Simulation summary

Calculations on CuNa2KO2 [I4mm, #107] with r²SCAN+rVV10 yield a ΔEf of -1.25 eV per atom.